DFT results

When trigonal Sc6Ta3C6S2Br (P-3m1, No. 164) is calculated with linear response in LDA, the max. Stoner factor is 0.35.